Calculated properties

At the HSE06 on r2SCAN+rVV10 geometries level, a Pca2_1 HfO2 (011) slab in vacuum (8 cation layers) (polar axis c, at +3% biaxial strain, bare, faces named by its polarization as cut) (remark: not checked against measurements; the film left that phase as it relaxed, and what it became depends on the search) shows an excess energy per surface area (mean of both faces, relative to the equally strained crystal) of 1.323 J/m², an energy relative to the bulk monoclinic (P21/c) phase without strain of 539.3 meV per cation and a vacuum level at the polarization's positive face minus that at its negative face of 0.00 eV.